Q: What does LDA give for LaRu2RhB2 in Cmmm?
A: The computed band gap is 0.00 eV.

Task: estimate the PET-OMat-S (machine-learned potential) result for rhombohedral B$_{2}$NP in R3m.
Answer: volume 8.8 Å³ per atom

Task: estimate the PET-MAD-S 1.6 (machine-learned potential) result for monoclinic YScAl$_{2}$N$_{4}$ in P2/m (+2.4% biaxial strain in the (001) plane).
Answer: volume 11.0 Å³ per atom

Q: What does HSE06 give for monoclinic AgInSTe in Cc?
A: The volume is 29.1 Å³ per atom.

Q: What does PBEsol give for tetragonal lanthanum chromate(V) in I4$_{1}$/a?
A: The volume is 13.1 Å³ per atom.

Q: What does PBEsol+DMFT give for cubic MnFe$_{3}$ in Pm$\bar{3}$m?
A: The largest lasting moment of a d shell in the paramagnet is 3.026 μB and the largest instantaneous moment of a d shell is 3.365 μB.

Task: estimate the HSE06+D3 result for orthorhombic trifluorosilane in Cmc2$_{1}$ (at 6 GPa).
Answer: volume 10.7 Å³ per atom

Q: What does PET-MAD-S 1.6 (machine-learned potential) give for rhombohedral SrCaNCl in R3m?
A: The energy of formation is -1.76 eV per atom.

Task: estimate the PBEsol+SOC result for TaIr in Pnma (remark: doubtful: it includes the strain energy of another functional's geometry).
Answer: energy of formation -0.56 eV per atom

Q: What does HSE06 give for tetragonal GaAlN$_{2}$ in P$\bar{4}$m2 (+0.8% biaxial strain in the (001) plane)?
A: The computed band gap is 4.07 eV.

Task: estimate the DD-RSH-CAM result for hexagonal BaCdOTe in P6$_{3}$mc.
Answer: computed smallest direct gap 2.869 eV

Q: What does PBEsol give for orthorhombic Hf$_{6}$Nb$_{2}$CrIn$_{3}$ in Cmmm?
A: The bulk modulus is 122 GPa.

Task: estimate the PBEsol result for GaAl2B2N5 in R3m.
Answer: transverse speed of sound in a polycrystal 5.381 km/s and elastic Debye temperature 864.8 K

Task: estimate the PBEsol result for trigonal LaInSiGe in P3m1.
Answer: density of states within about 0.4 eV of the Fermi level 0.385 states/eV per atom, shear modulus (Hill average) 30.18 GPa, Young's modulus (Hill average) 78.95 GPa, highest zone-centre vibration of the computed cell 296.5 cm⁻¹, energy of mixing from LaInSi2 and LaInGe2 in the P-3m1 structure 6.428 meV/atom and Poisson's ratio (Hill average) 0.308

Task: estimate the r2SCAN result for orthorhombic BaMg$_{2}$AuAg in Fmm2.
Answer: density of states within about 0.4 eV of the Fermi level 0.504 states/eV per atom

Q: What does HSE06 give for trigonal Ca$_{2}$GeS$_{3}$ in P$\bar{3}$m1?
A: The energy of formation is -1.53 eV per atom.

Q: What does HSE06 give for rhombohedral LuIn$_{3}$GaN$_{5}$ in R3m?
A: The energy of formation is -0.32 eV per atom.

Q: What does r2SCAN give for rhombohedral Ge$_{2}$Sn$_{3}$ in R3m (+4.5% biaxial strain in the (0001) plane, other dimensions held)?
A: The mean distance to the nearest neighbour is 2.711 Å, the shortest distance from Sn to its first shell of neighbours is 2.688 Å and the longest distance from Sn to its first shell of neighbours is 2.898 Å.

Task: estimate the SevenNet-l3i5 (machine-learned potential) result for rhombohedral Ti$_{6}$WMoC$_{4}$ in R3m.
Answer: volume 12.9 Å³ per atom

Task: estimate the PBEsol result for orthorhombic Nb$_{2}$Ir$_{3}$ in Immm.
Answer: density of states within about 0.2 eV of the Fermi level 0.880 states/eV per atom, shear modulus (Hill average) 123.0 GPa, Young's modulus (Hill average) 323.8 GPa, Poisson's ratio (Hill average) 0.316, longitudinal speed of sound in a polycrystal 5.262 km/s and transverse speed of sound in a polycrystal 2.729 km/s

Q: What does PBEsol give for rhombohedral Al$_{7}$P$_{5}$As$_{2}$ in R3m?
A: The volume is 21.1 Å³ per atom.

Q: What does BEEF-vdW give for Ti2PdAg in Fm-3m?
A: The net moment is 0.52 μB per atom.

Q: What does LDA give for GeSi2 in Imma (-0.5% uniaxial strain along [010])?
A: The volume is 20.5 Å³ per atom.

Task: estimate the SG4 result for tetragonal CsKS in P4$_{2}$/mmc.
Answer: hole mass (harmonic mean over directions) 1.856 m_e, shear modulus (Hill average) 5.35 GPa, Young's modulus (Hill average) 14.47 GPa, elastic constant C11 25.47 GPa and elastic constant C12 14.30 GPa